Simulation summary

## amorphous Ga-Zn oxide (Ga:Zn = 5:1), Ga atom (neighbours O at 1.85, 1.85, 1.86 and 1.92 Å; nearest metal Ga at 2.81 Å; 1.89 Å from the defect) at an O vacancy (charge +2; the missing O was bonded to 3 Ga; nearest metals Ga at 1.9 Å, Ga at 2.6 Å, Ga at 2.8 Å, Ga at 3.0 Å and Ga at 3.0 Å)
r²SCAN ΔSCF results
remark: not checked against measurements; a learned potential made the glass; includes a lasting rearrangement of the glass; without the cell's charged background, about 0.2 eV higher per unit of positive charge
Ga 2p core-level binding energy shift relative to the Ga average in the defect-free film: 0.34 eV

## glassy Ga2O3, Ga atom (neighbours O at 1.85, 1.87, 1.90 and 1.95 Å; nearest metal Ga at 2.85 Å; 2.15 Å from the defect) at an O vacancy (charge +2; the missing O was bonded to 3 Ga; nearest metals Ga at 2.1 Å, Ga at 2.1 Å, Ga at 2.2 Å, Ga at 3.1 Å and Ga at 3.1 Å)
r²SCAN ΔSCF results
remark: not checked against measurements; a learned potential made the glass; without the cell's charged background, about 0.2 eV higher per unit of positive charge
Ga 2p core-level binding energy shift relative to the Ga average in the defect-free film: 0.70 eV